Within r²SCAN, Al₃B₃Sb₄As₂ (P3m1, trigonal) (-1.6% equibiaxial strain in (0001)) is found to have a density of states N(E) averaged over approximately E_F ± 0.4 eV of 0.122 states/eV per atom, an E(ε) − E(0) of 5.767 meV per atom and a direction-averaged in-plane stress σ_ip (positive for tension) of -2.627 GPa.
Within r²SCAN, TiW₂AlC₂ (P6₃/mmc, hexagonal) (+1.5% equibiaxial strain in (0001)) is found to have a density of states N(E) averaged over approximately E_F ± 0.4 eV of 0.417 states/eV per atom, an E(ε) − E(0) of 8.158 meV per atom and a direction-averaged in-plane stress σ_ip (positive for tension) of 6.988 GPa.
Within LDA, TaMo3Se6Te2 (P3m1) is found to have a density of states N(E) averaged over approximately E_F ± 0.4 eV of 0.280 states/eV per atom and a maximum local spin moment of 0.000 μ_B.
CsUZrTe₅ (Pmma, orthorhombic) (shear strain of +1.5% between the [001] and [010] directions) was studied in GGA-PBEsol, where its density of states N(E) averaged over approximately E_F ± 0.4 eV equals 0.885 states/eV per atom, its spin polarisation of the electronic states near the Fermi level equals 69.17 %, its maximum local spin moment equals 1.784 μ_B, its E(ε) − E(0) equals 0.235 meV per atom and its shear component of the stress tensor equals 0.150 GPa.
Within LDA, Pd2CuSn (Pmma) is found to have a density of states N(E) averaged over approximately E_F ± 0.4 eV of 0.457 states/eV per atom.
Within LAK, LaCr₄Se₈ (R3̄m, rhombohedral) (AFM, alternating (101̄0) planes) is found to have a density of states N(E) averaged over approximately E_F ± 0.4 eV of 0.329 states/eV per atom and a maximum local spin moment of 3.001 μ_B.
ZrIrSi (Pnma, orthorhombic) (in the NbIrSi lattice) was studied in GGA-PBEsol, where its density of states N(E) averaged over approximately E_F ± 0.4 eV equals 0.517 states/eV per atom, its G_Hill equals 144.9 GPa, its Young's modulus (Voigt–Reuss–Hill average) equals 374.4 GPa, its Poisson's ratio ν_H in the Hill approximation equals 0.292, its longitudinal sound velocity v_l (polycrystalline) equals 6.465 km/s and its polycrystalline transverse sound velocity equals 3.505 km/s.
Within GGA-PBEsol, Mg₂Sc₃MnS₈ (R3̄m, rhombohedral) is found to have a density of states N(E) averaged over approximately E_F ± 0.4 eV of 0.158 states/eV per atom, a spin polarisation of the electronic states near the Fermi level of 80.12 % and a maximum local spin moment of 3.609 μ_B.
Within r²SCAN, Ba₂CuFeO₃S (P4/nmm, tetragonal) is found to have a density of states N(E) averaged over approximately E_F ± 0.4 eV of 0.143 states/eV per atom, a spin polarisation of the electronic states near the Fermi level of -42.81 % and a maximum local spin moment of 3.915 μ_B.
Zr4C2NO (Cmmm) was studied in HSE, where its density of states N(E) averaged over approximately E_F ± 0.4 eV equals 0.232 states/eV per atom.
Within GFN1-xTB (tight binding), Nb₂WReS₈ (Pm, monoclinic) is found to have a density of states N(E) averaged over approximately E_F ± 0.4 eV of 0.446 states/eV per atom.
UAs₂ (uranium diarsenide) (Pnma, orthorhombic) (+1.2% equibiaxial strain in (100)) was studied in HSE, where its density of states N(E) averaged over approximately E_F ± 0.4 eV equals 0.124 states/eV per atom, its spin polarisation of the electronic states near the Fermi level equals 37.46 % and its maximum local spin moment equals 1.904 μ_B. Measurements on unstrained UAs2 (P4/nmm) find an ordered moment of 1.61 μB (for U, neutron diffraction).
Within LDA, ordered VS₀.₈Se₁.₂ (P3m1, trigonal) (ε_[11̄00] = -3.6%, uniaxial) is found to have a density of states N(E) averaged over approximately E_F ± 0.4 eV of 0.645 states/eV per atom.
Within r²SCAN, TiRu₆Al₅ (Cmmm, orthorhombic) is found to have a density of states N(E) averaged over approximately E_F ± 0.4 eV of 0.705 states/eV per atom.
Within HSE, LaNiSb (P63/mmc) is found to have a density of states N(E) averaged over approximately E_F ± 0.4 eV of 0.339 states/eV per atom.
Within SCAN+rVV10, MgCoAgIn (P-42m) is found to have a density of states N(E) averaged over approximately E_F ± 0.4 eV of 0.329 states/eV per atom, a spin polarisation of the electronic states near the Fermi level of -13.83 % and a maximum local spin moment of 1.781 μ_B.
In₆NSb₂PAs₂ (Cm, monoclinic) (-1.2% equibiaxial strain in (001)) was studied in r²SCAN, where its density of states N(E) averaged over approximately E_F ± 0.4 eV equals 0.120 states/eV per atom, its E(ε) − E(0) equals 2.216 meV per atom and its direction-averaged in-plane stress σ_ip (positive for tension) equals -1.088 GPa.
Within vdW-DF2, Cu3AsS3Se (Aem2) is found to have a density of states N(E) averaged over approximately E_F ± 0.4 eV of 0.263 states/eV per atom.
ZnGeAs2 (Ama2) was studied in r2SCAN+D3(BJ), where its density of states N(E) averaged over approximately E_F ± 0.4 eV equals 0.086 states/eV per atom.
Within SCAN, InB₇P₆As₂ (P3m1, trigonal) (-0.8% equibiaxial strain in (0001)) is found to have a density of states N(E) averaged over approximately E_F ± 0.4 eV of 0.101 states/eV per atom.
VFeAs₂ (Pmc2₁, orthorhombic) (AFM ↑↓↑↓) was studied in HSE, where its density of states N(E) averaged over approximately E_F ± 0.4 eV equals 0.199 states/eV per atom and its maximum local spin moment equals 2.780 μ_B.
Ti2Nb2WRu3 (P4mm) (P4mm order with 33% unlike pairs) was studied in GGA-PBEsol, where its density of states N(E) averaged over approximately E_F ± 0.4 eV equals 0.623 states/eV per atom and its relative energy vs. the P4mm ordering with 17% heteroatomic pairs equals -11.71 meV per atom.
Y₅O₇ (C2/m, monoclinic) (ε_[010] = +4.5%, uniaxial) was studied in WC, where its density of states N(E) averaged over approximately E_F ± 0.4 eV equals 0.168 states/eV per atom.
Ta₃ReS₈ (P6̄m2, hexagonal) (+4.5% equibiaxial strain in (0001)) was studied in rev-vdW-DF2, where its density of states N(E) averaged over approximately E_F ± 0.4 eV equals 0.632 states/eV per atom, its E(ε) − E(0) equals 57.10 meV per atom and its direction-averaged in-plane stress σ_ip (positive for tension) equals 10.16 GPa.